{"formula": "tetragonal Ni2FeS4", "sg": "I41/amd, #141", "xc": "hybrid DFT (HSE06)", "density of states within about 0.4 eV of the Fermi level [states/eV per atom]": 0.412}
{"formula": "Nb", "sg": "Im-3m", "case": "Cr substituting for Nb, 1 in 32", "xc": "BEEF-vdW", "density of states within about 0.4 eV of the Fermi level [states/eV per atom]": 1.446}
{"formula": "face-centered cubic Rh", "xc": "BEEF-vdW", "density of states within about 0.4 eV of the Fermi level [states/eV per atom]": 1.480}
{"formula": "mitrofanovite Pt3Te4", "sg": "R-3m, #166", "case": "Cd substitutional on Pt (CdPt) (next to 3 Pt and 3 Te), substituted fraction x = 1/12", "xc": "TM", "density of states within about 0.4 eV of the Fermi level [states/eV per atom]": 0.350}
{"formula": "Mg3Ni4P4", "sg": "C2/m", "case": "Al substituting for Ni, 1 in 12", "xc": "DFT (PBEsol)", "density of states within about 0.4 eV of the Fermi level [states/eV per atom]": 0.376}
{"formula": "rhombohedral Ti2S3", "sg": "R-3, #148", "case": "Co substitutional on Ti (CoTi) (site 2 of 3), substituted fraction x = 1/12", "xc": "HSE12s", "density of states within about 0.4 eV of the Fermi level [states/eV per atom]": 0.006, "largest spin moment on one atom [μB]": 2.056}
{"formula": "tetragonal Pd6PtCr", "sg": "P4/mmm, #123", "case": "neutral Pd vacancy (VPd) (site 1 of 2), supercell of 32 atoms", "xc": "DFT (r2SCAN)", "density of states within about 0.4 eV of the Fermi level [states/eV per atom]": 1.218, "spin polarisation near the Fermi level [%]": 37.63, "largest spin moment on one atom [μB]": 3.519}
{"formula": "orthorhombic Ni3Pd3Fe2", "sg": "Pmmm, #47", "xc": "WC", "density of states within about 0.4 eV of the Fermi level [states/eV per atom]": 0.922, "spin polarisation near the Fermi level [%]": -60.12, "largest spin moment on one atom [μB]": 3.023}